Simulation summary

compound; space group; observed; method; result
AgRbS₄Sm₂; Cmcm; -; PBE; "D_calc 4.95 g/cc; formation energy ΔEcp relative to the most competing phases -2 meV atom⁻¹"
LiMgP; P6₃mc; -; LAK; "D_calc 1.89 g/cc; formation energy ΔEcp relative to the most competing phases 106 meV atom⁻¹"
CoF2; P42/mnm; density = 4.43 g/cm³; r2SCAN+U; "D_calc 4.59 g/cc; formation energy ΔEcp relative to the most competing phases -336 meV atom⁻¹"
CsFe2As2; I4/mmm; -; r2SCAN+rVV10; "D_calc 5.53 g/cc; formation energy ΔEcp relative to the most competing phases -49 meV atom⁻¹; crystal binding energy relative to isolated atoms 3.73 eV atom⁻¹; density of states at the Fermi level 0.38 per eV per atom"
Li₄MgO₆Os; C2; -; r2SCAN; "D_calc 5.26 g/cc; formation energy ΔEcp relative to the most competing phases 4 meV atom⁻¹; crystal binding energy relative to isolated atoms 4.79 eV atom⁻¹"
Y3Fe2B3O12; Ia-3d; -; r2SCAN+U; "D_calc 5.14 g/cc; formation energy ΔEcp relative to the most competing phases 148 meV atom⁻¹"
AuCdRbS₂; Pcca; -; PBE; "D_calc 5.24 g/cc; formation energy ΔEcp relative to the most competing phases 9 meV atom⁻¹; crystal binding energy relative to isolated atoms 2.86 eV atom⁻¹"
CoLu₂O₆Tc; P2₁/m; -; r2SCAN; "D_calc 8.95 g/cc; formation energy ΔEcp relative to the most competing phases 41 meV atom⁻¹; crystal binding energy relative to isolated atoms 6.32 eV atom⁻¹"
CsCd2; I4/mmm; -; r2SCAN; "D_calc 4.96 g/cc; crystal binding energy relative to isolated atoms 0.98 eV atom⁻¹; density of states at the Fermi level 0.188 per eV per atom"
O₄Se₃Sm₄; Amm2; O4Se3Sm4 (phase not stated): density = 7.08 g/cm³ (directly measured density); PBE; "D_calc 6.98 g/cc; formation energy ΔEcp relative to the most competing phases -13 meV atom⁻¹"
AlCs₃O₃; C2/m; -; r2SCAN+rVV10; "D_calc 5.06 g/cc; formation energy ΔEcp relative to the most competing phases -2 meV atom⁻¹; crystal binding energy relative to isolated atoms 4.25 eV atom⁻¹"
CuPmSi; P6₃/mmc; -; r2SCAN; "D_calc 6.58 g/cc; formation energy ΔEcp relative to the most competing phases -49 meV atom⁻¹; density of states at the Fermi level 0.43 per eV per atom"
FFeI; P4₂/mmc; -; r2SCAN+U; D_calc 5.08 g/cc
LaLiO; P4/nmm; -; vdW-DF3-opt2; "D_calc 5.17 g/cc; density of states at the Fermi level 0.327 per eV per atom"
SrLu2TiO6; P21; -; r2SCAN; "D_calc 7.70 g/cc; formation energy ΔEcp relative to the most competing phases 82 meV atom⁻¹; crystal binding energy relative to isolated atoms 6.79 eV atom⁻¹"
Cs₅CuNi₂O₈; Immm; -; r2SCAN+U; "D_calc 4.33 g/cc; formation energy ΔEcp relative to the most competing phases 114 meV atom⁻¹"
O₄VYb; P4/nbm; -; r2SCAN; "D_calc 7.08 g/cc; formation energy ΔEcp relative to the most competing phases 55 meV atom⁻¹; crystal binding energy relative to isolated atoms 6.02 eV atom⁻¹"
H₆N₂O₃S; R3; H6N2O3S (Pbca): density = 1.769 g/cm³ (specific gravity 60/60 F); r2SCAN+D4; "D_calc 1.58 g/cc; formation energy ΔEcp relative to the most competing phases 131 meV atom⁻¹"
AsF3; P63; -; r2SCAN+D4; "D_calc 3.21 g/cc; formation energy ΔEcp relative to the most competing phases 15 meV atom⁻¹"
Nb₄NiP; P4/mcc; -; r2SCAN; "D_calc 8.18 g/cc; formation energy ΔEcp relative to the most competing phases 100 meV atom⁻¹; crystal binding energy relative to isolated atoms 6.13 eV atom⁻¹; density of states at the Fermi level 0.73 per eV per atom"
K₃NaSe; Pm-3m; -; PBE; "D_calc 1.38 g/cc; crystal binding energy relative to isolated atoms 1.84 eV atom⁻¹; density of states at the Fermi level 0.07 per eV per atom"
ZnIn2S4; Cmc21; ZnIn2S4 ((III)a layered polytype, R3m): density = 4.42 g/cm³; r2SCAN+rVV10; "D_calc 4.23 g/cc; formation energy ΔEcp relative to the most competing phases 32 meV atom⁻¹; crystal binding energy relative to isolated atoms 3.56 eV atom⁻¹"
ordered W₀.₇₅Mo₀.₂₅Si₂; C222; -; r2SCAN; "D_calc 9.05 g/cc; formation energy ΔEcp relative to the most competing phases 121 meV atom⁻¹; crystal binding energy relative to isolated atoms 5.80 eV atom⁻¹; density of states at the Fermi level 0.21 per eV per atom"
tau-AlB₁₄Ni₂₀; -; -; r2SCAN; "D_calc 7.59 g/cc; crystal binding energy relative to isolated atoms 5.52 eV atom⁻¹; density of states at the Fermi level 0.62 per eV per atom"
CoF₆PdTl₂; P4/mmm; -; r2SCAN+U; "D_calc 7.59 g/cc; formation energy ΔEcp relative to the most competing phases 6 meV atom⁻¹"
Ag₄GeTe₃; R-3m; -; PBE; "D_calc 7.18 g/cc; formation energy ΔEcp relative to the most competing phases 33 meV atom⁻¹; crystal binding energy relative to isolated atoms 2.67 eV atom⁻¹"
Pt₅SiSn; P4/mmm; -; r2SCAN; "D_calc 16.54 g/cc; formation energy ΔEcp relative to the most competing phases 125 meV atom⁻¹; crystal binding energy relative to isolated atoms 5.64 eV atom⁻¹; density of states at the Fermi level 0.15 per eV per atom"
Ta2NbSi; Pnma; -; PBE; "D_calc 11.70 g/cc; formation energy ΔEcp relative to the most competing phases 94 meV atom⁻¹; crystal binding energy relative to isolated atoms 7.31 eV atom⁻¹; density of states at the Fermi level 0.45 per eV per atom"
TcMn2C; Pnma; -; r2SCAN; "D_calc 8.18 g/cc; formation energy ΔEcp relative to the most competing phases 86 meV atom⁻¹; crystal binding energy relative to isolated atoms 5.08 eV atom⁻¹; density of states at the Fermi level 0.44 per eV per atom"
LaSSe; P2₁/c; -; r2SCAN; "D_calc 5.62 g/cc; formation energy ΔEcp relative to the most competing phases -15 meV atom⁻¹; crystal binding energy relative to isolated atoms 5.24 eV atom⁻¹"
Br₂CoO₃Sb₂; P-1; -; r2SCAN+U+rVV10; "D_calc 5.22 g/cc; formation energy ΔEcp relative to the most competing phases -36 meV atom⁻¹"
NiPtTa; Pbcm; -; r2SCAN; "D_calc 16.42 g/cc; formation energy ΔEcp relative to the most competing phases 39 meV atom⁻¹; crystal binding energy relative to isolated atoms 6.65 eV atom⁻¹; density of states at the Fermi level 0.39 per eV per atom"